| compound | case | theory | remark | result |
|---|---|---|---|---|
| free-standing (011) slab of polar orthorhombic (Pca21) Hf$_{0.5}$Zr$_{0.5}$O$_2$ with 8 cation layers | polar axis c, Hf and Zr in alternate planes, 1×2 cell, with 1 × (O²⁻ added on the positive face and O²⁻ taken off on the negative face) per 75 Å² cell | r2SCAN+rVV10 | not checked against measurements | cation interlayer distance d_1,2, counted from the positive polar face 1.481 Å; cation interlayer distance d_2,3, counted from the positive polar face 1.884 Å; cation interlayer distance d_3,4, counted from the positive polar face 1.735 Å; cation interlayer distance d_4,5, counted from the positive polar face 1.818 Å; cation interlayer distance d_5,6, counted from the positive polar face 1.743 Å; cation interlayer distance d_6,7, counted from the positive polar face 1.885 Å |
| a free-standing (101) film of 8 cation layers cut from polar orthorhombic (Pca21) HfO2 | polar axis c, at -3% biaxial strain, with 1 × (OH⁻ added on the positive face and H⁺ added on the negative face) per 34 Å² cell | r2SCAN+rVV10 | not checked against measurements | cation interlayer distance d_1,2, counted from the positive polar face 1.715 Å; cation interlayer distance d_2,3, counted from the positive polar face 1.841 Å; cation interlayer distance d_3,4, counted from the positive polar face 1.866 Å; cation interlayer distance d_4,5, counted from the positive polar face 1.864 Å; cation interlayer distance d_5,6, counted from the positive polar face 1.839 Å; cation interlayer distance d_6,7, counted from the positive polar face 1.945 Å |
| a free-standing (111) film of 5 cation layers cut from monoclinic (P21/c) ZrO2 | at -3% biaxial strain, bare | r2SCAN+rVV10 | not checked against measurements | cation sublattice layer spacing L1–L2 (L1 at the surface, both faces averaged) 2.918 Å; cation sublattice layer spacing L2–L3 (L1 at the surface, both faces averaged) 2.917 Å |